DFT results

Within r²SCAN+U shifted to the HSE06 gap, monoclinic F8In2MoNa (space group No. 12) is found to have a long-wavelength refractive index of 1.65, an electronic dielectric constant of 2.71, a n(589 nm) of 1.69, a double refraction at long wavelengths of 0.140, a double refraction for 589 nm light of 0.192 and an Abbe number Vd of 18. Within r²SCAN, monoclinic Bi6O15P2Zn (space group No. 5) is found to have an a-axis hole mass mh,a of 4.6 m0 and a hole effective mass along b of 5.9 m0.